Simulation summary

HgZn2Si3As6 (C2)
functional: r²SCAN
ε∞ (r2SCAN): 12.27

Sr2La2Mg2TaSbO12 (P21)
functional: r²SCAN
ε∞ (r2SCAN): 3.97

barium lead hafnium oxide (BaPbHf2O6) (Fm-3m)
functional: r²SCAN
ε∞ (r2SCAN): 5.18

cerium thorium zirconium oxide (CeTh6ZrO16) (R-3m)
functional: r²SCAN
ε∞ (r2SCAN): 4.93